With HSE06, we obtain for a neutral Se-on-As antisite in Y6SiAs2Se3 [C2/m] (36-atom cell, from the pure elements) (remark: doubtful: it includes the strain energy of another functional's geometry) an E_f of -0.33 eV.

With r2SCAN, we obtain for neutral Ir on the Mo site in MoIr2Co [Cmcm] (32 atoms per supercell, pure elements as reference) (remark: doubtful: the cells may be in different spin or electronic states, so their differences needn't come from the stated change) an E_f of 0.28 eV.

Calculations on a neutral N interstitial in MnIr8 [I4/mmm] (27-atom cell, Mn-rich) with PBEsol yield an E_f of 2.34 eV.

Calculations on the neutral Si vacancy (next to 3 Ge and 1 Sn) in Sn4Ge9Si3 [P1] (32 atoms per supercell, pure elements as reference) with PBEsol+SOC (remark: doubtful: it includes the strain energy of another functional's geometry) yield an E_f of 1.07 eV.

Calculations on the neutral W vacancy in NbW2Mo5 [I4/mmm] (32 atoms per supercell, pure elements as reference) with MACE-MPA-0 (machine-learned potential) yield an E_f of 3.50 eV.

With SevenNet-0 (machine-learned potential), we obtain for the neutral K vacancy in KTiS2 [R3m] (28 atoms per supercell, pure elements as reference) an E_f of 0.63 eV.

With SevenNet-l3i5 (machine-learned potential), we obtain for the neutral As vacancy in AsP [P3m1] (36-atom host supercell, As-rich regime) (remark: doubtful: it includes the strain energy of another functional's geometry) an E_f of 1.22 eV.

With r2SCAN, we obtain for a neutral interstitial F atom in B2O3-I (45-atom host supercell, B-rich regime) an E_f of 0.96 eV.